Calculated properties

Formula; Symmetry; Case; Method; Remark; Surface energy [J/m2]
IrTe₂(010) surface; C2/m; 8.0 Å thin film; DFT (PBE); doubtful: it includes the strain energy of another functional's geometry; 1.0